{"formula": "yttrium aluminum nitride Y4AlN3", "sg": "P6_3/mmc", "xc": "r2SCAN+rVV10", "formation energy [eV per atom]": -1.57}
{"formula": "Ba2F2Se3Sn", "sg": "Pnma", "case": "(1 1 1) facet", "xc": "r2SCAN+rVV10", "surface energy σ [J m⁻²]": 0.56}
{"formula": "hafnium tantalum carbide Hf3TaC4", "sg": "C2/m", "xc": "RPBE", "RPBE ΔE_ads(*H) [eV]": -0.07}
{"formula": "intermetallic Ni13Ir3", "sg": "Amm2", "xc": "r²SCAN", "atomic volume [A^3/atom]": 11.4}
{"formula": "CsSnI3 (cesium tin triiodide)", "sg": "P4/mbm", "case": "(1 1 0) facet", "xc": "r2SCAN+rVV10", "remark": "perhaps lowered by a distortion", "surface energy σ [J m⁻²]": 0.19}
{"formula": "actinium aluminum chromium oxide Ac4Al3CrO12", "sg": "Im-3m", "xc": "r²SCAN", "B0 [GPa]": 201}
{"formula": "CdBeTe2", "sg": "Pca21", "xc": "r2SCAN+rVV10", "density ρ [g/cm3]": 5.63, "E_hull (compound itself excluded from the hull) [meV per atom]": 18, "atomisation energy per atom [eV per atom]": 3.03}
{"formula": "Mg24Zn7TiS32", "sg": "Pm-3m", "xc": "GGA-PBEsol", "atomic volume [A^3/atom]": 17.1}
{"formula": "CuNi12RbSb2Zn9", "sg": "Pmm2", "xc": "r²SCAN", "B0 [GPa]": 87}
{"formula": "V2O5", "sg": "P4/n", "xc": "r2SCAN+D4", "modulus of rigidity (G) [GPa]": 35, "Young's modulus E [GPa]": 79}
{"formula": "CuF14In2Sb", "sg": "P-1", "xc": "HSE06+D3", "atomic volume [A^3/atom]": 14.6}
{"formula": "Tl3Sc5O12", "sg": "P1", "case": "(11-3) surface", "xc": "r²SCAN", "surface energy σ [J m⁻²]": 0.92}
{"formula": "yttrium copper oxide YCuO2", "sg": "P6_3/mmc", "case": "face: (1 0 12)", "xc": "a learned potential, on slabs that it relaxed and DFT didn't", "area-weighted surface energy of the Wulff shape (MLIP-relaxed slabs, no DFT relaxation) [J m⁻²]": 1.15, "fractional contribution of the dominant facet family to the Wulff surface area, using MLFF-relaxed rather than DFT-relaxed slabs [%]": 67, "equilibrium morphology flatness from MLFF-optimised slabs without DFT re-optimisation": 1, "Wulff shape elongation (MLIP-relaxed slabs, no DFT relaxation)": 1.64, "Wulff particle sphericity Ψ (surface slabs relaxed by a machine-learning force field, not DFT)": 0.87, "Wulff area fraction A_{1 0 12}/A_total (slabs relaxed by MLIP only) [%]": 0.00}
{"formula": "CdCuLiSe4Si", "sg": "Pc", "case": "V_Se defect", "xc": "the study of a defect in HSE06 (with r2SCAN+rVV10's lattice and size correction)", "EC − ED (HSE06) [eV]": 2.07}
{"formula": "MnNi3Al4", "sg": "R-3m", "xc": "r²SCAN", "modulus of rigidity (G) [GPa]": 53, "Young's modulus E [GPa]": 141}
{"formula": "Ti2Re3Al", "sg": "P63/mmc", "xc": "r²SCAN", "formation energy [eV per atom]": -0.37}
{"formula": "ordered TiGe0.5Si1.5", "sg": "Amm2", "xc": "r²SCAN", "B0 [GPa]": 129}
{"formula": "ordered In2Se2.5S0.5", "sg": "C2/m", "case": "(1 0 0) facet", "xc": "r²SCAN", "surface energy σ [J m⁻²]": 0.16}
{"formula": "copper thorium niobium oxide CuTh2Nb3O12", "sg": "C2/c", "xc": "r²SCAN", "atomic volume [A^3/atom]": 13.1}
{"formula": "intermetallic Na6Li16Au7", "sg": "Fm-3m", "xc": "r²SCAN", "E_hull (compound itself excluded from the hull) [meV per atom]": 5, "density of states at the Fermi level [per eV per atom]": 0.30}
{"formula": "SiTe3Y", "sg": "P-1", "xc": "r2SCAN+rVV10", "magnetic moment [Bohr magnetons per atom]": 0.00}
{"formula": "intermetallic LiLa4Tl3", "sg": "Im-3m", "case": "(1 1 0) facet", "xc": "RPBE", "DFT-RPBE adsorption energy Ead of molecularly adsorbed N2 [eV]": -2.53}
{"formula": "sodium tin iodide NaSn2I5", "sg": "Cmcm", "xc": "r²SCAN", "B0 [GPa]": 11}
{"formula": "hexagonal GaTe", "sg": "P63/mmc", "xc": "r²SCAN", "r2SCAN-calculated ε_inf": 8.43, "lab value": "GaTe (C2/m): electronic permittivity 6.2"}
{"formula": "intermetallic Sc2Zr3In10Pb5", "sg": "F222", "case": "H_i defect", "xc": "r²SCAN", "binding energy for single-H insertion [eV]": -0.56, "relaxation volume of one H interstitial [Å3]": 5.3, "total magnetic moment of the cell with one extra H atom relative to the pristine cell [Bohr magnetons]": 0.00}
{"formula": "CaFeO24P6Sb2Sn", "sg": "R3", "xc": "r2SCAN+U", "remark": "the magnetic order is undecided", "maximum local moment m_max [Bohr magnetons]": 3.46, "magnetisation μ0M [T]": 0.10, "energy by which FM order is favored over the best competing order [meV per magnetic atom]": 0.0}
{"formula": "intermetallic HoNi4Au", "sg": "F-43m", "case": "(1 1 1) facet", "xc": "r²SCAN", "remark": "on the Ni side of (111), with the saddle 0.03 eV below the gas", "NH3 dissociation barrier starting from the gas-phase molecule at the r2SCAN level [eV]": 0.00}
{"formula": "Ag31Cu15Hg2(PO4)16", "sg": "P1", "xc": "r²SCAN", "remark": "the magnetic order is undecided", "magnetic moment [Bohr magnetons per atom]": 0.00}
{"formula": "cesium gallium titanium oxide CsGaTiO4", "sg": "Pna2_1", "xc": "r²SCAN", "atomic volume [A^3/atom]": 18.8}
{"formula": "lithium mercury tin bromide Li8HgSn11Br32", "sg": "C2/m", "xc": "HSEsol", "magnetic moment [Bohr magnetons per atom]": 0.00}
{"formula": "Al16Cu16GeS16Te15", "sg": "P1", "xc": "B3LYP", "formation energy [eV per atom]": -0.78}
{"formula": "Cd2SiS4", "sg": "I-4", "xc": "r2SCAN+rVV10", "magnetic moment [Bohr magnetons per atom]": 0.00}